First-principles data

Formula & Case & Method & Cr–Cl bond length [Å] & d_min(Cr–OH2) [Å] & Largest Cr–Ow bond distance [Å] \\
\hline
aqueous [CrCl2(H2O)4]⁺ & octahedral, quartet & B3LYP-D4/C-PCM with no outer waters & 2.306 & 2.029 & 2.034 \\